HgZn2SbI3(100) surface (space group Pmm2, No. 25), another cut
functional: r2SCAN+rVV10
surface formation energy: 0.25 J m-2

Hf2TiPt3Zn3(130) surface (space group Cmcm, No. 63)
functional: PBEsol
surface formation energy: 1.75 J m-2

Sc2InS4(201) surface (space group C2/m, No. 12)
functional: r²SCAN
surface formation energy: 0.46 J m-2

VW(061) surface (space group Cmmm, No. 65)
functional: PBEsol
surface formation energy: 3.61 J m-2

ZrTeS(001) surface (space group P21/m, No. 11)
functional: r2SCAN+rVV10
surface formation energy: 0.13 J m-2

As2TeO8 (space group P21/c), (100) surface
functional: r²SCAN
surface formation energy: 0.62 J m-2

Sr9HO8(001) surface (space group I4/mmm, No. 139)
functional: r2SCAN+rVV10
surface formation energy: 0.47 J m-2

TlS(331) surface (space group Fm-3m, No. 225)
functional: PBEsol
surface formation energy: 0.27 J m-2

Y4BiTe4(0001) surface (space group P-3m1, No. 164)
functional: r2SCAN+rVV10
surface formation energy: 0.13 J m-2

Mg5Ga3 (space group I4/mcm), (321) surface
functional: r²SCAN
surface formation energy: 0.74 J m-2

ZrRhIn(11-21) surface (space group P-62m, No. 189)
functional: r²SCAN
surface formation energy: 1.46 J m-2

BaSrTiSnO6(311) surface (space group F-43m, No. 216)
functional: r²SCAN
surface formation energy: 1.41 J m-2

Ta3N(011) surface (space group Immm, No. 71)
functional: r2SCAN+rVV10
surface formation energy: 3.24 J m-2

SrCu2Si2(101) surface (space group I4/mmm, No. 139)
functional: r²SCAN
surface formation energy: 1.14 J m-2

Sr3LaTi4N8(001) surface (space group Cmm2, No. 35)
functional: r²SCAN
surface formation energy: 0.84 J m-2

PbSe2(100) surface (space group Pa-3, No. 205)
functional: r2SCAN+rVV10
surface formation energy: 0.26 J m-2